{"compound": "a shorted capacitor of polar (Pca21) ZrO2 (111) between Ru(0001) electrodes", "system": "6 cation planes thick, hcp Ru strained to fit the film, abrupt single-domain model, polarization counted from cubic fluorite, polarized from bottom to top, with one O vacancy just under cation plane 2 from the bottom (by its place in the cubic fluorite), on a site that is fourfold in the bulk, one per 46 Å², neutral cell", "method": "LDA on r2SCAN+rVV10 geometries", "remark": "not checked against measurements; includes a local reversal of the film's polarization; the defect may be spread over several sites", "vacancy formation energy (relative to O2 at 0 K, uncorrected) [eV]": 5.44}
{"compound": "AlH3(N(CH3)3) adsorbed on Al-terminated RuAl(100) precovered with 13.0 F per nm²", "system": "slab area 1.07 × 10⁻¹⁴ cm² per cell", "method": "rev-vdW-DF2", "remark": "the layer rearranges into a higher form than its reference, and a lower one may exist; an adsorbed state may be short-lived", "net Bader charge on the adsorbate [e]": 0.41, "work function change on adsorption [eV]": -2.96, "highest harmonic wavenumber of the adsorbate [cm-1]": 3056}
{"compound": "decomposition of CH3CH(CH3)NCH2* into CH3CH(CH3)NCH* and H* over Ni/Si-terminated NiSi(010) (lattice constants ordered b < a < c)", "method": "harmonic transition-state theory on r2SCAN+rVV10//rev-vdW-DF2", "remark": "the same calculation in rev-vdW-DF2 missed its lab check on barriers", "log10 of the forward rate constant in s⁻¹ (200 °C)": 2.5, "log10 of the forward rate constant in s⁻¹ (300 °C)": 4.4, "log10 of the forward rate constant in s⁻¹ (400 °C)": 5.7, "log10 of the backward rate constant in s⁻¹ (300 °C, per site at unit coverages)": 5.0, "log10 of the reaction probability per collision from the gas (300 °C)": 0.0}
{"compound": "pristine β-Ga2O3(010)", "system": "etch step *Ga + *OH + HBr(g) → *Ga-Br + H2O(g) (HBr turning OH into H2O; once the site has reacted with 1 HBr), simulation box with 1.37 nm² in-plane area", "method": "rev-vdW-DF2//r2SCAN+rVV10", "remark": "not checked against measurements; a barrierless path may exist; the barrier may be largely the molecule's release from another site; the surface is metastable, as it has a lower form", "activation barrier (from the adsorbed state) [eV]": 0.46, "transition-state energy (relative to the separated reactants) [eV]": -0.12, "reverse barrier (from the adsorbed products) [eV]": 1.14}